First-principles data

crystal  space group  case  expt.  theory  remark  result
rhombohedral BiSbSnTe4  R3m  -  -  PET-OMAD-S (machine-learned potential)  doubtful: it includes the strain energy of another functional's geometry  formation energy per atom -0.21 eV per atom
rhombohedral BiSb7Te12  R3m  isolated sheet, 1 layer  -  HSE03  -  E_vac − E_CBM 4.10 eV
orthorhombic Ge3Si  Imm2  neutral vacancy on the Ge sublattice (V_Ge) (next to 4 Ge), 32-atom cell, Ge-rich  -  DFT (PBEsol)  doubtful  formation enthalpy 2.08 eV
tetragonal BiCl6Y  P4/mmm  -  -  DFT (LDA)  doubtful: it includes the strain energy of another functional's geometry  E_mix (ref. BiCl3 and YCl3, both Pm-3m) 14.59 meV atom⁻¹
rhombohedral AsBrCd2  R3m  isolated sheet, 3 layers  -  LAK  doubtful  E_vac − EF 4.50 eV
InAl2N3  P3m1  (11-20) surface, 4.9 Å film  -  DFT (r2SCAN)  -  E_vac − E_CBM 4.00 eV
O3-NaO2Sc  -  neutral vacancy on the Sc sublattice (V_Sc), 28-atom cell  -  DFT (PBE)  -  cell spin magnetic moment 3 Bohr magnetons; maximum site-projected spin moment 0.359 Bohr magnetons
monoclinic NbSe4W  C2/m  isolated sheet, 1 layer  -  PBE+D3(BJ)  -  formation energy per atom -0.57 eV per atom
W  Im-3m  neutral W vacancy, 32-atom cell, from the pure elements  W (Im-3m): vacancy formation energy 4 eV (positron annihilation)  GFN1-xTB (tight binding)  -  formation enthalpy 1.01 eV
monoclinic C2HfSn  Cm  -  -  DFT (PBE)  -  D_calc 8.218 g/cm^3; average nearest-neighbor distance 2.185 Å; unit cell dimension a 6.287 Å; b-axis length 10.94 Å; unit-cell parameter c 5.660 Å; conventional unit cell angle β 90.06 degrees
trigonal BInPSb  P3m1  (11-20) surface plane, 5.9 Å film  -  DFT (PBE)  -  E_vac − E_CBM 4.58 eV
triclinic Mo2NbS8W  P1  -  -  GFN1-xTB (tight binding)  -  density of states within about 0.4 eV of the Fermi energy 0.343 states/eV per atom
TiSnS4  P2/m  sheet, 2 layers  -  DFT (PBE)  doubtful  E_vac − EF 6.38 eV
LiAlPI  R3m  (11-20) surface, 6.3 Å film  -  SevenNet-l3i5 (machine-learned potential)  doubtful: the cells may differ in a second way, such as a distortion that only some of them made, so their differences needn't come from the stated change  surface energy γ -0.11 J/m2
tetragonal Al2CoCu  P4/mmm  Ru-on-Co substitution (Ru_Co), 12.5% Ru  -  DFT (PBE)  -  density of states within about 0.4 eV of the Fermi energy 0.383 states/eV per atom; spin polarization P close to the Fermi level 0.35 %; cell spin magnetic moment 3.329 Bohr magnetons; maximum site-projected spin moment 0.638 Bohr magnetons
Cu3MgCd2P4  P-42m  -  -  DFT (LDA)  doubtful: it includes the strain energy of another functional's geometry  formation energy per atom 0.09 eV per atom